Task: estimate the DFT-PBEsol result for CdMgTe2 (P3m1).
Answer: average volume per atom 33.8 Å^3/atom